First-principles data

Within HSE06, N on O's site in wurtzite ZnO (P63mc) (charge +1, spin 1, about C1 symmetry) (remark: such values missed their lab check; this charge is never the stable one; not corrected for spin contamination) is found to have a D$_{SS}$ of 32346 MHz and a magnitude of the spin-spin contribution to the fine-structure parameter E of 385 MHz.
O on C's site next to a vacancy of Si in 3C-SiC (F-43m) (3C polytype, charge +1, spin 3/2, about C3v symmetry) was studied in r²SCAN on HSE06 geometries (remark: such values missed their lab check; a state with opposed spins is lower; not HSE06's ground state; not corrected for spin contamination), where its D$_{SS}$ equals 1476 MHz and its magnitude of the spin-spin contribution to the fine-structure parameter E equals 0.00 MHz.
The Ga vacancy (VGa) in zinc-blende gallium phosphide (F-43m, #216) (charge state -1, S = 1, approximately C_3v symmetry) was studied in PBEsol on HSE06 geometries (remark: such values missed their lab check; not corrected for spin contamination), where its D$_{SS}$ equals 672 MHz and its magnitude of the spin-spin contribution to the fine-structure parameter E equals 0.00 MHz.
Within r²SCAN on HSE06 geometries, a Se-vacancy complex (SeSi–VSi) in diamond cubic silicon (charge state 0, S = 1, approximately C_3v symmetry) (remark: such values missed their lab check; the ground state is unsure; not corrected for spin contamination) is found to have a D$_{SS}$ of 597 MHz and a magnitude of the spin-spin contribution to the fine-structure parameter E of 0.00 MHz.
A B–N defect pair (B$_{\mathrm{Ga}}$–N$_{\mathrm{i}}$) in α-gallium nitride (defect charge +1, total spin 1, approximate point group Cs) was studied in PBEsol on HSE06 geometries (remark: such values missed their lab check; not corrected for spin contamination), where its D$_{SS}$ equals 13406 MHz and its magnitude of the spin-spin contribution to the fine-structure parameter E equals 183 MHz.
Al on C's site in C (Fd-3m) (charge +1, spin 1, about C3v symmetry) was studied in PBEsol on HSE06 geometries (remark: such values missed their lab check; probably depends on the cell's size; not corrected for spin contamination), where its D$_{SS}$ equals 832 MHz and its magnitude of the spin-spin contribution to the fine-structure parameter E equals 0.00 MHz.
Within HSE06, C at an interstitial site (C$_{\mathrm{i}}$) in wurtzite aluminum nitride (P6$_3$mc, #186) (defect charge 0, total spin 1, approximate point group Cs) (remark: such values missed their lab check; the ground state is unsure; not corrected for spin contamination; values under 150 MHz may be the supercell's) is found to have a D$_{SS}$ of 12023 MHz and a magnitude of the spin-spin contribution to the fine-structure parameter E of 67 MHz.
Within r²SCAN on HSE06 geometries, a N dopant on an O site (NO) in rutile tin dioxide (defect charge +1, total spin 1, approximate point group Cs) (remark: such values missed their lab check; this charge is never the stable one; not corrected for spin contamination) is found to have a D$_{SS}$ of 39159 MHz and a magnitude of the spin-spin contribution to the fine-structure parameter E of 968 MHz.